Simulation summary

According to ωB97X-D3(BJ), the pre-reactive complex for gas-phase ligand exchange between HfF₄ and In(CH₃)₃ to form Hf(CH₃)F₃ and In(CH₃)₂F (singlet spin state) has a In-F distance (bond that the reaction forms) of 2.29 Å and a In-F Mayer bond order (bond that the reaction forms) of 0.20. At the ωB97X-D3(BJ) level, the reactant complex (RC) of the protolysis In(NH₂)₂F(g) + NH₃(g) → In(NH₂)₃(g) + HF(g) (singlet spin state) shows a In-F distance (bond that the reaction breaks) of 2.00 Å, a In-F Mayer bond order (bond that the reaction breaks) of 0.75, a H-N distance (bond that the reaction breaks) of 1.02 Å, a H-N Mayer bond order (bond that the reaction breaks) of 0.96, a In-N distance (bond that the reaction forms) of 2.31 Å and a In-N Mayer bond order (bond that the reaction forms) of 0.38.